{"compound": "RbMgHBr2", "space_group": "Pmmm, #47", "method": "PBEsol", "mean electron effective mass [m_e]": 0.36}
{"compound": "CuCrO2 (cuprous chromite)", "space_group": "C2/m, #12", "system": "+1.6% uniaxial strain along [001]", "method": "r2SCAN", "mean electron effective mass [m_e]": 0.84}
{"compound": "CdSn2ZnO4", "space_group": "Imm2, #44", "system": "at 1.5 GPa", "method": "LDA", "mean electron effective mass [m_e]": 0.70}
{"compound": "AlSi2TaO8", "space_group": "I-4m2, #119", "system": "on the lattice of ScSi2TaO8", "method": "PBE", "mean electron effective mass [m_e]": 1.41}